Calculated properties

bare Pt(111), surface Pt atom (bonded to 9 Pt, and to Cl of the adsorbate; level with the adsorbate-free surface's top heavy atom; one of 6 alike) beside the adsorbed product of the step MoO2Cl* → MoO2* + Cl* (earlier: MoO2Cl2 dissociates at its bond to Cl), coverage 0.94 per nm² by PBEsol ΔSCF on r2SCAN+rVV10 geometries (remark: its lab check passed, but had no case like this; the program warned about the relaxation's electronic state; the product may have lower forms) → core-level Pt 4f7/2 binding energy (from the Fermi level, calibrated to one measured line) 70.99 eV, core-level Pt 4f7/2 binding-energy shift (relative to the substrate's own line) -0.08 eV